First-principles data

Formula; Symmetry; System; Theory; Remark; Result; measured
Nb3W3Mo2; Immm; neutral Nb-on-W antisite (next to 4 Mo, 2 Nb and 2 W), 32-atom cell; r2SCAN; -; DOS near EF (about ±0.4 eV) 0.537 states/eV per atom; -
MnFeCoPd; P4mm; -; PET-OMat-S (machine-learned potential); doubtful: it relaxed to a cell whose proportions differ from the given one's by over 8%; "elastic tensor component C44 96.62 GPa; Poisson's ratio νH in the Hill approximation 0.323; aggregate compressional wave velocity VP 4.759 km s⁻¹; transverse acoustic velocity vT in polycrystalline form 2.431 km s⁻¹; θD^el 344.2 K"; -
SrFe2PAs; #107; Pb replacing As (Pb_As), 1/5 substitution; SCAN+rVV10; -; substitution energy 2.40 eV; -
W-Al compound W3Al8; #12; (1 0 0) surface plane, film 8.9 angstroms in thickness; HSE06; doubtful: it includes the strain energy of another functional's geometry; E_surf 2.60 J/m2; -
YbPdCu4; F-43m; Pt substituting for Cu, 1 in 16; AM05; doubtful: it includes the strain energy of another functional's geometry; substitution energy -0.77 eV; -
Pt5SSe5Te4; #156; P replacing Se (P_Se) (site 2 of 5), 1/15 substitution; r2SCAN+rVV10; -; substitution energy 0.22 eV; -
Rb2SrZn2Se2S2; Cm; -; MACE-MPA-0 (machine-learned potential); -; volume per atom 29.1 Å³/atom; -
BaAu3Bi3; P63/m; (0001) surface, 9.6 Å film; WC; -; DOS near EF (about ±0.2 eV) 0.406 states/eV per atom; -
Ag-Cu-In compound Ag12CuIn3; #123; neutral Ag vacancy (V_Ag) (site 2 of 5), 32-atom host supercell; r2SCAN; -; "mean outward NN displacement Δr around the defect -0.025 Å; displacement d_max of the most displaced host atom 0.042 Å"; -
La6In2N (lanthanum indium nitride); -; thin (111)-oriented layer, approximately 12 Å thick, indexed in the ordered unit cell, with Tl on the outermost In sites; vdW-DF; -; E_vac − EF 2.21 eV; -
Ti5Ru4Rh; P4/mmm; -; PBEsol; -; bulk modulus B 230 GPa; -
SrCa3O4 (strontium calcium oxide); #221; Lu replacing Sr (Lu_Sr), 1/4 substitution; HSE06; -; "calculated largest energy gap near the Fermi level 5.000 eV; calculated E_gap (HOMO-LUMO) 0.000 eV"; -
Ni-Cu-Al compound Ni2CuAl2; #160; (11-20) surface plane, film 6.7 angstroms in thickness; LDA; -; calculated VBM–CBM gap 0.00 eV; -
Ag3PS4; Pmn21; Ca substituting for Ag (site 2 of 2), 1 in 12; r2SCAN; -; "lattice parameter along the a axis 7.740 Å; length of lattice vector b 6.995 Å; lattice constant c 6.445 Å; average nearest-neighbor distance at the 4-coordinate dopant site 2.753 Å; volume change per atom 1.483 %"; -
Ti2Ag; I4/mmm; Ir substituting for Ti, 1 in 18; BEEF-vdW; -; DOS near EF (about ±0.4 eV) 0.891 states/eV per atom; -
Y2CuNi3Ge4 (yttrium copper nickel germanide); #115; -; r2SCAN; -; "lattice parameter along the a axis 4.058 Å; lattice constant c 9.686 Å"; -
Ag5F3Br2(1 0 0); #12; film 10.3 angstroms in thickness; HSE06; -; valence band maximum below the vacuum level 6.58 eV; -
Ba-Ca compound Ba5Ca; #123; -; r2SCAN+SOC; -; DOS near EF (about ±0.2 eV) 1.272 states/eV per atom; -
AgIBr2; #12; -; PBEsol; -; lowest zone-center optical phonon frequency (negative if imaginary) 38.00 cm-1; -
Ag2GeTe3(0 1 0); #9; film 20.0 angstroms in thickness; mBEEF; -; valence band maximum below the vacuum level 5.20 eV; -
Ca2PtPdSn4; Amm2; -; HSE06; -; DOS near EF (about ±0.4 eV) 0.280 states/eV per atom; -
Al5P4As; Cm; (010) surface, 5.8 Å film; r2SCAN+D4; -; calculated Eg^dir 0.821 eV; -
La3Rh18Ga2Si10 (lanthanum rhodium gallium silicide); #5; distant dopant pair; PBEsol; -; "DOS near EF (about ±0.4 eV) 0.386 states/eV per atom; pair interaction energy (negative = attractive) 0.050 eV"; -
ScNi4As2 (scandium nickel arsenide); #136; (0 0 1) surface plane, film 7.4 angstroms in thickness; PET-MAD-S 1.6 (machine-learned potential); -; E_surf 1.72 J/m2; -
Ga7AlP4As4; #156; -; TPSS; -; "calculated largest energy gap near the Fermi level 1.020 eV; calculated E_gap (HOMO-LUMO) 1.020 eV"; -
LaPt6Ga4; P-6m2; Si substituting for Ga (9-fold site), 1 in 12; MS-PBEl; doubtful: it includes the strain energy of another functional's geometry; substitution energy -0.49 eV; -
zinc-blende indium(III) phosphide(1 1 0); -; film 14.5 angstroms in thickness; WC; -; valence band maximum below the vacuum level 5.12 eV; ionisation energy = 5.68 eV (single crystal, (110) face, photoelectric threshold)
SrAg2GeSi; I4mm; (100) surface, 6.6 Å film; PBEsol; -; E_vac − EF 3.92 eV; -
Mg-Zr-Au-Ag compound MgZrAuAg; #216; neutral Zr vacancy (V_Zr), 32-atom host supercell; HSE06; -; DOS near EF (about ±0.4 eV) 0.459 states/eV per atom; -
In2AlSb3 (indium aluminum antimonide); #1; Si replacing Sb (Si_Sb) (next to 3 Al, 1 In and 2 Sb), 1/18 substitution; WC; -; DOS near EF (about ±0.4 eV) 0.388 states/eV per atom; -
LaPo; Fm-3m; -; HSE06; -; bulk modulus B 53 GPa; -
MgNiP; P4/nmm; (100) surface, 11.3 Å film; r2SCAN; -; E_vac − EF 4.21 eV; -